Q: What does r2SCAN give for PdAl2 (Fm-3m) (+2.25% shear strain between [110] and [001])?
A: The mean density of states in a window of roughly ±0.2 eV centred on EF is 0.367 states/eV per atom, the average electron speed at the Fermi level is 11.03 10⁵ m/s, the energy difference ΔE with respect to the unstrained lattice is 0.775 meV per atom and the tangential stress is 0.845 GPa.

Q: What does PBEsol give for Cd2SiTe4 (I-42m)?
A: The heat of formation is -0.22 eV atom⁻¹.

Q: What does r2SCAN give for Sc2HfZnN (P4/mmm) (fixed Sc2TiZnN cell)?
A: The mean density of states in a window of roughly ±0.2 eV centred on EF is 0.346 states/eV per atom, the Drude ħω_p (rms average over x, y and z) is 3.413 eV, the Drude plasma frequency for light polarized in the basal plane is 3.168 eV, the intraband plasma frequency ωp (E ∥ c) is 3.858 eV, the product of resistivity and electron mean free path, averaged over directions is 19.37 10⁻¹⁶ Ω m² and the in-plane ρλ product is 22.11 10⁻¹⁶ Ω m².

Task: estimate the PBEsol result for NbAu2 (P6/mmm) (at 12 GPa) (remark: without LO-TO splitting).
Answer: maximum zone-center phonon frequency (no LO-TO splitting) 198 cm⁻¹

Task: estimate the r2SCAN result for TlPd5As (P4/mmm).
Answer: cell volume per atom 16.5 Å^3/atom

Q: What does r2SCAN give for Pb2AlTaO6 (Fm-3m)?
A: The cell volume per atom is 12.1 Å^3/atom.

Task: estimate the rev-vdW-DF2 result for CuNb2Sb3 (P-4m2) (+1.5% [001] uniaxial strain).
Answer: mean density of states in a window of roughly ±0.2 eV centred on EF 0.627 states/eV per atom, energy difference ΔE with respect to the unstrained lattice 2.483 meV per atom and applied uniaxial stress (σ > 0 for tension) 2.585 GPa

Q: What does r2SCAN give for MgPbSSe (P4/mmm)?
A: The heat of formation is -0.94 eV atom⁻¹.